pristine Mo(110) against hydroxylated m-ZrO2(-111) carrying 4.5 μ-OH per nm², initial uptake of tricarbonyl(cycloheptatriene)molybdenum with no inhibitor, precursor at 10 Pa by transition-state theory on r2SCAN+rVV10 (no better than guessing on published processes) (remark: this method missed its lab check on sticking probabilities; first steps on ideal surfaces, not a film's selectivity; the limits are for a further step that takes 1 s or no time; this approach missed its lab check on selectivity; uptake on Mo(110) may be too high) => lower bound on log10(r_uptake on Mo(110) / r_uptake on ZrO2) at 150 °C 1.0, lower bound on log10(r_uptake on Mo(110) / r_uptake on ZrO2) at 250 °C 2.0, lower bound on log10(r_uptake on Mo(110) / r_uptake on ZrO2) at 350 °C 2.7, orders of magnitude by which uptake on Mo(110) is faster than on ZrO2 at 150 °C, upper limit 11.3, orders of magnitude by which uptake on Mo(110) is faster than on ZrO2 at 250 °C, upper limit 12.7, orders of magnitude by which uptake on Mo(110) is faster than on ZrO2 at 350 °C, upper limit 13.2